Simulation summary

crystal; space group; case; theory; remark; result
gas-phase reaction SnH3(nPr) → SnH2 + C3H8; -; -; PBE0-D3(BJ); -; "size of the imaginary frequency along the reaction coordinate at the transition state 1102 cm⁻¹; transition-state Sn-H bond length (bond being broken) 1.699 Å; transition-state Sn-C bond length (bond being broken) 2.512 Å; length of the incipient C-H bond at the first-order saddle point 1.808 Å"
clean W(100); -; one impact of a neutral 25 eV He atom, 0° off-normal, 0 K slab, initial line of flight 1.36 Å from W in the top layer and 1.23 Å from W at z = 1.5 Å, depth z positive into the slab from the outermost host atom; r2SCAN molecular dynamics; one trajectory, not a mean; "kinetic energy (KE) of the bombarding particle after 0.4 fs 24.96 eV; kinetic energy (KE) of the bombarding particle after 2.2 fs 24.87 eV; kinetic energy (KE) of the bombarding particle after 4.1 fs 24.63 eV; kinetic energy (KE) of the bombarding particle after 6 fs 23.90 eV; kinetic energy (KE) of the bombarding particle after 8 fs 21.45 eV; kinetic energy (KE) of the bombarding particle after 10 fs 19.60 eV"
electron-induced heterolytic dissociation TiF4(PH3) → TiF4⁻ + PH3⁺ in the gas phase; -; -; PBE0-D3(BJ)//ωB97X-D3(BJ); not checked against measurements; 0 K thermochemical limit for the reaction 8.37 eV
TiN(111), with a full layer of O in the places of the next N, after adsorbing 12.9 F per nm²; -; lateral cell area of 0.93 nm²; RPBE//r2SCAN+rVV10; a rebuilt layer, which a real surface needn't reach; "work function Φ 6.48 eV; work-function difference, modified minus unmodified surface 1.12 eV"
H-covered Si(111) with one adatom bound to each topmost Si; -; "etch step (*Si)Si(OH)3 + H2O(g) + NH3(g) → *SiH + NH3(g) + Si(OH)4(g) (H2O breaking the last Si-Si back bond, with NH3 as the proton's relay; once the site has reacted with 2 H2O), periodic slab with a lateral area of 1.15 nm²"; r2SCAN+rVV10; "its k-points omit Γ, so the gap may be too wide; may include the relief of strain in an etched pit"; "vacuum-referenced energy of the slab's highest occupied state after reaction and desorption of any volatile product -5.07 eV; lowest unoccupied orbital energy ε_LUMO of the slab relative to E_vac (post-step, any volatile product removed) -3.58 eV"
gas-phase dissociative electron attachment e⁻ + PH(iPr) → P(iPr) + H⁻; -; -; r2SCAN-D4//ωB97X-D3(BJ); not checked against measurements; 0 K thermochemical limit for the reaction 2.51 eV
amorphous Ga2O3; -; "Ga atom (neighbours O at 1.88, 1.89, 1.90, 2.01 and 2.09 Å; nearest metal Ga at 2.80 Å; 4.26 Å from the defect) at an O vacancy (charge +1; the missing O was bonded to 2 Ga; nearest metals Ga at 1.8 Å, Ga at 1.9 Å, Ga at 2.6 Å, Ga at 3.6 Å and Ga at 3.6 Å)"; HSE06 on r2SCAN geometries; "not checked against measurements; a learned potential made the glass; the structure isn't a minimum in HSE06; this method's Ga and In couplings were 30 to 70% too small in two measured radicals; the isotropic part lacks core polarization; this form is never the stable one in HSE06"; "isotropic average Tr(A)/3 of the ⁶⁹Ga hyperfine tensor 24.8 MHz; smallest-magnitude principal component of the ⁶⁹Ga HFC tensor 23.5 MHz; intermediate-magnitude ⁶⁹Ga A-tensor principal component 23.6 MHz; ⁶⁹Ga hyperfine tensor eigenvalue of greatest magnitude 27.5 MHz"
the reaction SiH4* + F* → SiH3* + HF* on Si-terminated C49-TiSi2(021) (axes a < c < b); -; -; r2SCAN+rVV10//rev-vdW-DF2; not checked against measurements; reaction energy with each species adsorbed separately 0.38 eV
monoclinic Hf0.5Zr0.5O2 (P21/c) alloyed with Al and Ta at 6.25% and 6.25% of the metal sites, respectively; -; film constrained in plane to the (001) net of the polar phase, biaxially strained by +2%, own lowest-energy orientation, alloy modeled by one Hf14Zr14Al2Ta2O64 SQS; r2SCAN+rVV10; -; "ECN(Ta) 6.6; average bond distance of Ta to its bonded neighbors 2.038 Å; ECN(O) 3.3; average bond distance of O to its bonded neighbors 2.109 Å"
oxygen-doped wurtzite Al0.75Sc0.25N (12.5% of the anion sites) with 4.17% compensating cation vacancies; -; zero pressure, single Al34Sc12N42O6 SQS realization, uniform (no nucleation or domain walls) switching through the layered hexagonal structure; PBEsol; "the same calculation in r2SCAN+rVV10 missed its lab check; real films switch at far lower fields"; "forward-switching intrinsic Ec, from the steepest gradient of the energy–polarization path 14.9 MV/cm; homogeneous-switching coercive field from the path's steepest slope, backward 12.2 MV/cm"
bixbyite In2O3; Ia-3; C on O's site next to C on O's site, charge +2, C2 symmetry, atom: the other of the defect's two C, with 1 C and 2 In as neighbours; r2SCAN; -; "single-atom spring constant k_max along the stiffest direction with all other atoms clamped 78.8 eV/Å²; middle eigenvalue of the on-site force-constant matrix with all other atoms held fixed 8.98 eV/Å²; smallest eigenvalue of the on-site force-constant matrix with all other atoms held fixed 2.09 eV/Å²"
wurtzite AlN with 16.7% Mg and 16.7% Si on the cation sublattice; -; (0001)-oriented film at 0% biaxial strain, single Al32Mg8Si8N48 special quasirandom structure, monodomain; PBEsol; not checked against measurements; "stiffness tensor element c11 347 GPa; stiffness tensor element c12 129 GPa; stiffness tensor element c13 104 GPa; stiffness tensor element c33 321 GPa; stiffness tensor element c44 103 GPa"